Calculated properties

Formula & Symmetry & Functional & Remark & ΔE$_{f}$ [eV per atom] & experimental value \\
\hline
magnesium tungsten oxide (MgWO$_{4}$) & P2$_{1}$/c, monoclinic & DFT (r2SCAN) & doubtful: two programs disagree under PBEsol & -2.55 & MgWO4 (P2/c): formation enthalpy -345.2 kcal/mol (298 K) \\
CuAuZr & P$\bar{6}$m2, hexagonal & MS-PBEl & - & -0.47 & - \\
ZnHg$_{2}$MgS$_{4}$ & I$\bar{4}$2m, tetragonal & hybrid DFT (HSE06) & - & -0.75 & - \\
MgHg$_{4}$S$_{4}$Se & R3m, rhombohedral & DFT (PBEsol) & - & -0.41 & - \\
Ga$_{5}$P$_{3}$As$_{2}$ & C2, monoclinic & DFT (r2SCAN) & - & -0.50 & - \\
RhCuSe$_{2}$ & R$\bar{3}$m, rhombohedral & DFT (PBEsol) & - & -0.16 & - \\
NbWSe3Te & P3m1 & HSE06+D3(BJ) & - & -0.64 & - \\
Cu$_{4}$NbIn & F$\bar{4}$3m, cubic & RPA@PBEsol & doubtful: it includes the strain energy of another functional's geometry & 0.07 & - \\
Co$_{2}$SrGeP & I4mm, tetragonal & WC & doubtful: it includes the strain energy of another functional's geometry & -0.68 & - \\
AgCsSiF$_{6}$ & P312, trigonal & PET-MAD-S 1.6 (machine-learned potential) & - & -2.94 & - \\
V$_{8}$TeSe$_{3}$ & I4mm, tetragonal & r²SCAN+D3(BJ) & - & -0.43 & - \\
ScAl4P5 & I-4 & r²SCAN+SOC & - & -0.79 & - \\
BSiGeP & Cc, monoclinic & MACE-MPA-0 (machine-learned potential) & - & -0.03 & - \\
W$_{2}$Ba$_{3}$N$_{6}$ & I4/mmm, tetragonal & hybrid DFT (HSE06) & - & -0.75 & - \\
GaAl3As2Sb2 & Cm & LAK & doubtful: it includes the strain energy of another functional's geometry & -0.36 & - \\
Pb$_{2}$SnSi & R3m, rhombohedral & rev-vdW-DF2 & doubtful: it includes the strain energy of another functional's geometry & 0.37 & - \\